1. MgCd2ZnS4 (space group P3m1): DFT (PBEsol) mh* (harmonic average over directions) 0.477 m_e, shear modulus (VRH average) 19.66 GPa, modulus of elasticity (Hill average) 53.41 GPa, single-crystal elastic constant C11 88.73 GPa, single-crystal elastic constant C12 50.79 GPa
2. Ga3Ge3S2Sb3Se (space group P31m, trigonal): rVV10 (remark: doubtful: the gap is so narrow that the bands may be inverted) mh* (harmonic average over directions) 0.232 m_e
3. NbO5V (space group P4/nmm, tetragonal): DFT (r2SCAN) mh* (harmonic average over directions) 2.756 m_e
4. C6N6Na2RuZn (space group Fm-3m, cubic): DFT (r2SCAN) mh* (harmonic average over directions) 1.809 m_e